Simulation summary

Task: estimate the DFT (r2SCAN) result for Mg and Y on each other's sites in C14 YMg2 (charge: 0).
Answer: defect formation energy E_form of a closely spaced antisite pair 0.82 eV

Task: estimate the DFT (r2SCAN) result for Al and O on each other's sites in α-Al2O3 [R-3c, No. 167] (charge: 0) (remark: ends as another defect, in which an exchanged atom lies far from the site that it was given).
Answer: defect formation energy E_form of a closely spaced antisite pair 16.73 eV

Q: What does DFT (r2SCAN) give for Al and Si on each other's sites in Sr3Al3TaSi2O14 [P321] (charge: 0)?
A: The defect formation energy E_form of a closely spaced antisite pair is 0.95 eV.

Q: What does DFT (r2SCAN) give for Cu and V on each other's sites in brannerite-type CuV2O6 [C2/m, No. 12] (charge: 0)?
A: The defect formation energy E_form of a closely spaced antisite pair is 2.35 eV.

Q: What does DFT (r2SCAN) give for Ta and V on each other's sites in Ta9VO25 [I-4, No. 82] (charge: 0)?
A: The defect formation energy E_form of a closely spaced antisite pair is 1.40 eV.

Q: What does DFT (r2SCAN) give for Ag and In on each other's sites in Ag2In2GeS6 [Cc, No. 9] (charge: 0)?
A: The defect formation energy E_form of a closely spaced antisite pair is 1.01 eV.

Task: estimate the DFT (r2SCAN) result for B and W on each other's sites in hP12-WB2 (charge: 0) (remark: ends as another defect, in which an exchanged atom lies far from the site that it was given).
Answer: defect formation energy E_form of a closely spaced antisite pair 5.62 eV

Task: estimate the DFT (r2SCAN) result for Mg and Zr on each other's sites in MgZr2F10 [C2/c, No. 15] (charge: 0).
Answer: defect formation energy E_form of a closely spaced antisite pair 1.21 eV

Task: estimate the DFT (r2SCAN) result for Mg and Te on each other's sites in Mg3TeO6 [R-3] (charge: 0).
Answer: defect formation energy E_form of a closely spaced antisite pair 5.59 eV

Q: What does DFT (r2SCAN) give for V and Zr on each other's sites in ZrV2Ga4 [I4/mmm, No. 139] (charge: 0)?
A: The defect formation energy E_form of a closely spaced antisite pair is 1.94 eV.

Task: estimate the r2SCAN+rVV10 result for Bi and Ho on each other's sites in K4Ho3BiTe8 [R-3m, No. 166] (charge: 0).
Answer: defect formation energy E_form of a closely spaced antisite pair -0.02 eV

Task: estimate the DFT (r2SCAN) result for Ag and Cd on each other's sites in Ag2CdSiSeS3 [Cm] (charge: 0).
Answer: defect formation energy E_form of a closely spaced antisite pair 0.20 eV

Q: What does r2SCAN+rVV10 give for La and Rb on each other's sites in RbLaSiS4 [Pnma, No. 62] (charge: 0)?
A: The defect formation energy E_form of a closely spaced antisite pair is 2.25 eV.

Q: What does r2SCAN+U give for Ca and Mn on each other's sites in kutnohorite CaMn(CO3)2 (charge: 0)?
A: The defect formation energy E_form of a closely spaced antisite pair is 0.25 eV.

Task: estimate the DFT (r2SCAN) result for Cu and Ge on each other's sites in Hf3Cu4Ge2 [P-62m, No. 189] (charge: 0).
Answer: defect formation energy E_form of a closely spaced antisite pair 1.10 eV

Task: estimate the DFT (r2SCAN) result for Ba and Ti on each other's sites in Ba5Ti2N6 [P-1, No. 2] (charge: 0).
Answer: defect formation energy E_form of a closely spaced antisite pair 2.71 eV

Q: What does DFT (r2SCAN) give for Al and Si on each other's sites in β-Mn3Al9Si (charge: 0)?
A: The defect formation energy E_form of a closely spaced antisite pair is 0.57 eV.

Q: What does DFT (r2SCAN) give for Ti and Y on each other's sites in pyrochlore Y2Ti2O7 [Fd-3m] (charge: 0)?
A: The defect formation energy E_form of a closely spaced antisite pair is 2.27 eV.

Task: estimate the DFT (r2SCAN) result for In and V on each other's sites in CrVO4-type InVO4 (charge: 0).
Answer: defect formation energy E_form of a closely spaced antisite pair 3.96 eV

Q: What does DFT (r2SCAN) give for Bi and Sr on each other's sites in Sr2Bi2O5 [Pnma, No. 62] (charge: 0)?
A: The defect formation energy E_form of a closely spaced antisite pair is 1.58 eV.

Task: estimate the DFT (r2SCAN) result for Ba and Zn on each other's sites in Ba2ZnO3 [C2/c, No. 15] (charge: 0) (remark: ends as another defect, in which an exchanged atom lies far from the site that it was given).
Answer: defect formation energy E_form of a closely spaced antisite pair 3.14 eV

Q: What does DFT (r2SCAN) give for Ir and Sb on each other's sites in tolovkite (IrSbS) (charge: 0)?
A: The defect formation energy E_form of a closely spaced antisite pair is 5.42 eV.

Task: estimate the DFT (r2SCAN) result for B and Y on each other's sites in YB2C [Pbam, No. 55] (charge: 0) (remark: ends as another defect, in which an exchanged atom lies far from the site that it was given).
Answer: defect formation energy E_form of a closely spaced antisite pair 10.32 eV

Q: What does r2SCAN+rVV10 give for Se and Te on each other's sites in TeSe2 [C2] (charge: 0)?
A: The defect formation energy E_form of a closely spaced antisite pair is 0.06 eV.